r²SCAN gives Si4CGe3 [Amm2, orthorhombic] a volume per atom of 18.4 Å³/atom. r²SCAN predicts that Zn2Pb3Te5 [I-4m2, tetragonal] has a harmonic mean of the directional hole effective masses of 0.416 mₑ. GGA-PBEsol predicts that V3Nb3Pt2 [Pmm2, orthorhombic] has an average DOS within approximately ±0.2 eV of the Fermi level of 1.412 states/eV per atom, a G_H of 91.86 GPa, a Hill Young's modulus E_H of 242.8 GPa, an isotropic Poisson ratio (VRH) of 0.322, a polycrystalline P-wave velocity of 5.594 km/s and a shear sound speed (polycrystalline) of 2.868 km/s. r²SCAN gives K2SnHfSe4 [P2/m, monoclinic] (shear strain of +1.12% between the [100] and [010] directions) a calculated electronic band gap of 0.23 eV. PET-OMat-S (machine-learned potential) predicts that CoNi2Ge3 [P4/mmm, tetragonal] has a frequency of the lowest Γ-point optical mode (negative values denote imaginary frequencies) of 45.70 cm-1. M06-SX gives HfS [F-43m, cubic] a calculated electronic band gap of 0.00 eV. GGA-PBEsol gives Cd3Be2S4Se [R3m, rhombohedral] an elastic Debye temperature θ_D of 258.8 K. HSE06+D3(BJ) predicts that HfSn3SSe7 [P3m1, trigonal] has a volume per atom of 24.1 Å³/atom. DFT-LDA predicts that Y3PdAg2 [P4/mmm, tetragonal] (at 0.5 GPa) has an average DOS within approximately ±0.2 eV of the Fermi level of 0.726 states/eV per atom. GGA-PBEsol gives MgZnZr2Bi2 [Imma] a bulk elastic modulus of 67 GPa. rMS-RPBEl gives MoRh2Zn [P4/mmm, tetragonal] a volume per atom of 14.0 Å³/atom. GGA-PBEsol predicts that Al2Ga2N2PAs [Fmm2, orthorhombic] has an average DOS within approximately ±0.4 eV of the Fermi level of 0.151 states/eV per atom, a max. Γ phonon freq. (computed cell) of 576.5 cm-1 and a ΔE_mix vs. I-42m Ga4N2PAs and I-42m Al4N2PAs of -4.182 meV per atom. r²SCAN gives BaYB2O6 [R-3, rhombohedral] a volume per atom of 14.3 Å³/atom. r²SCAN gives ordered AlP0.4As0.6 [I-4m2, tetragonal] (+2% equibiaxial strain in (110)) a calculated smallest valence-to-conduction band gap at the same k-point of 1.865 eV. r²SCAN gives Hf2PbN [P6_3/mmc, hexagonal] an average DOS within approximately ±0.2 eV of the Fermi level of 0.400 states/eV per atom. HSE predicts that HfSi2C3 [P3m1, trigonal] has a calculated electronic band gap of 1.83 eV.